First-principles data

addition channel of the gas-phase MoO2I2 + HCl reaction leading to MoO(OH)ClI2 by ωB97X-D3(BJ) => Mo Hirshfeld charge (product) 0.76 e
dissociation of gaseous TiF4(OH2) into TiF4 and H2O by B2GP-PLYP-D3(BJ)//ωB97X-D3(BJ) (remark: not checked against measurements) => bond dissociation energy D_0 0.47 eV
reaction AlF3(CO)(g) → AlF2(CO)(g) + F(g) by PBE0-D3(BJ)//ωB97X-D3(BJ) (remark: not checked against measurements) => bond dissociation energy D_0 6.48 eV
gas-phase reaction Co(acac)(CO)2 → Co(acac)(CO) + CO, acac: acetylacetonato by a collision-limit estimate on ωB97M-V//PBE0-D3(BJ) (remark: not checked against measurements; a ground state's spin is unsure) => log10 of the upper limit to the high-pressure-limit rate constant (s⁻¹) at 200 °C 9.2, log10 of the upper limit to the high-pressure-limit rate constant (s⁻¹) at 300 °C 10.6, log10 of the upper limit to the high-pressure-limit rate constant (s⁻¹) at 400 °C 11.6
neon–germanium neutral-atom pair in isolation, energies in the center-of-mass system, collision at zero impact parameter, lowest state found by scalar-relativistic CCSD(T) (remark: not checked against measurements; less sure, as one determinant describes the pair poorly) => closest-approach distance at 300 eV 0.645 angstrom
Y-doped tetragonal (P42/nmc) HfO2 with Y on 6.25% of cation sites and compensating vacancies on 1.56% of O sites, zero stress, one Hf30Y2O63 special quasirandom structure (SQS) by HSE06 on r²SCAN+rVV10 geometries (remark: not checked against measurements) => highest occupied electronic level measured from that of the polar Pca2_1 structure, with energies lined up at the anions -0.11 eV, conduction-band-minimum shift from the polar Pca21 phase's value, anion-aligned 1.05 eV
H diffusion along the Σ7 (321)[-111] symmetric tilt grain boundary in fcc Rh by r²SCAN (remark: this method missed its lab check) => activation energy for diffusion along [-111] (including any defect formation energy) 0.14 eV, activation energy for diffusion along [1-45] (including any defect formation energy) 0.25 eV, minimum activation energy over directions, referenced to bulk diffusion -0.24 eV, Q_gb,min − Q_bulk + E_seg -0.50 eV
clean (-111) surface of monoclinic HfO2, ordered monolayer of the amine C12H27N (R-NH2 → RNH2*, R = dodecyl), 2.29 molecules per square nanometre, with 1 in the computational cell by optB88-vdW on rev-vdW-DF2 geometries (remark: this kind of calculation missed its lab check; such changes were mostly too negative) => vacuum level shift ΔE_vac on coating, excluding band bending -1.71 eV
gaseous Ti(CH3NCH2)(N(CH3)2)3 by ωB97X-D3(BJ) => electric dipole moment 4.14 D
MoTaN (P4/nmm) by RPBE (remark: not checked against measurements; the lattice has imaginary phonons at 295 K in one or more functionals) => Sharvin conductance per unit area through the (001) plane 0.215 ×10¹⁵ S/m², Sharvin conductance per unit area through the (100) plane 0.735 ×10¹⁵ S/m², Sharvin conductance per unit area through the (110) plane 0.643 ×10¹⁵ S/m², Sharvin conductance per unit area through the (101) plane 0.686 ×10¹⁵ S/m², Sharvin conductance per unit area through the (111) plane 0.625 ×10¹⁵ S/m², orientation-averaged ballistic conductance per unit area 0.565 ×10¹⁵ S/m²
RuO4 on the bare tungsten (110) surface, coverage 0.88 per nm², reacted: split into Ru (on W) and 4 × O (on W), 4 Ru-O bonds opened by r²SCAN+rVV10 (remark: this method missed its lab check; other products may be lower) => energy change on reactive adsorption of the gas-phase molecule (negative if exothermic) -14.59 eV
non-crystalline In–Ga–Zn oxide with [In]:[Ga]:[Zn] = 2:1:1, O atom (bonded to 1 In, 1 Ga and 1 Zn; 2.76 Å from the defect) at an O vacancy holding two H (charge 0; as two H on metals; the missing O was bonded to 2 In and 2 Zn; nearest metals Zn at 2.0 Å, In at 2.1 Å, In at 2.2 Å, Zn at 2.5 Å and Zn at 3.4 Å) by HSE06 on r²SCAN geometries (remark: such values missed their lab check; a learned potential made the glass) => ¹⁷O quadrupolar coupling constant C_Q 4.54 MHz
non-crystalline In–Ga–Zn oxide with [In]:[Ga]:[Zn] = 1:3:2, O atom (bonded to 1 In and 2 Ga at 1.84 to 2.14 Å) (the higher in coupling of 2 such), defect-free, melt-quenched sample 5 by r²SCAN with semicore states (remark: such values missed their lab check; a learned potential made the glass) => ¹⁷O quadrupolar coupling constant C_Q 6.26 MHz
gas-phase reaction GeF4(NH2Me) → GeF4 + MeNH2 by ωB97M-V//PBE0-D3(BJ) (remark: not checked against measurements) => bond dissociation energy at 298 K (as an enthalpy) 87.5 kJ/mol, G(products) − G(reactants) at 298 K and 1 bar 43 kJ/mol, G(products) − G(reactants) at 500 K and 1 bar 11 kJ/mol, G(products) − G(reactants) at 700 K and 1 bar -20 kJ/mol
amorphous InGaZnO4 (cooled at 270 K/ps), O atom (bonded to 2 In and 2 Ga at 1.85 to 2.31 Å), defect-free, quenched sample 5 by HSE06 on r²SCAN geometries (remark: such values missed their lab check; a learned potential made the glass) => ¹⁷O quadrupolar coupling constant C_Q 2.72 MHz
wurtzite ZnO doped with Ti (4.17% of cation sites), charge-compensated by cation vacancies (4.17% of cation sites), 0 GPa, Zn44Ti2O48 quasirandom supercell, single configuration, one polar domain by HSE (remark: not checked against measurements) => piezoelectric coefficient e33 1.18 C/m², piezoelectric coefficient e31 -0.55 C/m², piezoelectric coefficient e15 -0.38 C/m², e31,f -1.11 C/m²